Calculated properties

According to HSE, SnGeTe2 (space group Cm, no. 8) (+3.6% shear deformation between [001] and [010]) has a theoretical smallest direct gap of 0.518 eV.